Within r2SCAN, Al4Ni5V [P4/mmm] is found to have an energy of formation of -0.56 eV/atom.

Lu2NBr3 [C2/m] was studied in r2SCAN+rVV10, where its energy of formation equals -2.05 eV/atom.

F5HfKORb2 [I4mm] was studied in r2SCAN, where its energy of formation equals -3.36 eV/atom.

Within r2SCAN+U, NiNpO6Tb [P-31c] is found to have an energy of formation of -2.76 eV/atom.

Within r2SCAN+U, AlFeO3 [R-3] is found to have an energy of formation of -2.51 eV/atom.

GaIrNiSc [I-4m2] was studied in r2SCAN, where its energy of formation equals -0.70 eV/atom.

Within r2SCAN, CaIn3 [I4/mmm] is found to have an energy of formation of -0.36 eV/atom.

Within r2SCAN, AuSnU [P6_3/mmc] is found to have an energy of formation of -0.42 eV/atom.

Within r2SCAN+U+rVV10, C16H20MnN2O18 [P-1] is found to have an energy of formation of -0.70 eV/atom.

Within r2SCAN+rVV10, Cl6GdK3 [P2_1/c] is found to have an energy of formation of -2.48 eV/atom.

AsFO [Pna2_1] was studied in r2SCAN+rVV10, where its energy of formation equals -1.73 eV/atom.

Within r2SCAN, Ba4O12Sn3Y [Im-3m] is found to have an energy of formation of -2.62 eV/atom.

RhS3Tl2 [P2_1/m] was studied in r2SCAN, where its energy of formation equals -0.44 eV/atom.

Within r2SCAN+rVV10, Co2PtTe6 [P-31m] is found to have an energy of formation of -0.26 eV/atom.

Zn2InGa6 [C2/m] was studied in r2SCAN, where its energy of formation equals 0.10 eV/atom.

Within r2SCAN, BaCu2Ga2 [I4/mmm] is found to have an energy of formation of -0.27 eV/atom.